Task: estimate the PBE0-D3(BJ) result for the gas-phase reaction GeMe3(NHtBu) → GeMe3(NH2) + Me2C=CH2 (remark: not checked against measurements).
Answer: reaction enthalpy at 298 K 65.9 kJ mol⁻¹ and reaction entropy at 298 K and 1 bar 191 J/(mol K)

Q: What does r²SCAN with HSE06 band edges give for interstitial Co in β-SiC (in the growth that favours it most, with chemical potentials relative to the elements of -0.4 eV for Co) (remark: a lower state may be missing; not checked against measurements)?
A: The ΔEf(q = +2) with the Fermi energy at the VBM is 3.25 eV, the ΔEf(q = +1) with the Fermi energy at the VBM is 3.61 eV, the ΔEf(q = 0) with the Fermi energy at the VBM is 5.02 eV, the ΔEf(q = -1) with the Fermi energy at the VBM is 6.81 eV and the formation energy with the Fermi level at midgap is 4.73 eV.

Task: estimate the r²SCAN result for C segregant at the N-terminated Ir(111)/TiN(111) coincidence interface (substituting for Ir 0.2 Å from the interface plane, one solute atom per 1.02 nm², matched at 16:13 surface cells, rotated by 13.9°, TiN strained by 0.8% and 0.8%) (remark: not checked against measurements; an idealized interface, with no sites tried inside the TiN; the solute relaxes over 1 Å off that site).
Answer: energy change on moving the solute from an interstitial site in bulk Ir to the segregation site -1.41 eV

Q: What does GGA-PBEsol give for perovskite SrTiO3 with 4 Ba for Sr in 8 formula units (one quasi-random cell, (001) film at +3% biaxial strain, space group Ama2, pseudocubic axes a ≤ b) (remark: the same calculation in PBEsol on the r2SCAN+rVV10 structure missed its lab check; for one orientation of the dopants)?
A: The aa component of the electronic dielectric tensor is 5.41, the relative permittivity at optical frequencies for E ∥ b is 5.41 and the clamped-ion dielectric constant in the c direction is 6.00.